Computed values

At the hybrid DFT (HSE06) level, CuZn2SbSe4 in I-42m shows a computed band gap Eg of 1.0 eV. According to DFT (r2SCAN), Zr2CoP (zirconium cobalt phosphide) in Amm2, orthorhombic has a computed band gap Eg of 0.0 eV.